First-principles data

Formula; Case; Functional; Remark; Total spin magnetization in charge state -1 [μB]; Shortest bond distance from the H atom, to a neighbouring Si, charge state -1 [Å]; IAO partial charge on H (charge state -1) [e]
interstitial H near the interface between nitrided SiO2 and the (11-20) face of 4H-SiC; 0.2 Å into the 4H-SiC from interface 1, bonded to 1 N at charge +1, bonded to 1 Si at charge -1; HSE; one site in one model; 0.00; 1.666; -0.28